1. orthorhombic beryllium cadmium selenide BeCdSe<sub>2</sub> (Pmc2<sub>1</sub>): DFT (PBEsol) shear sound speed (polycrystalline) 2.253 km/s, Debye temperature from elastic wave velocities 268.4 K